According to hybrid DFT (HSE06), W on Ti's site in rutile TiO2 [P42/mnm] (charge 0, spin 1, about Cs symmetry, nucleus: Ti with 6 O at 1.99 to 2.06 Å, with the most spin) (remark: not checked against measurements) has a ⁴⁷Ti quadrupolar coupling constant of 30.9 MHz and an electric field gradient asymmetry parameter of 0.22.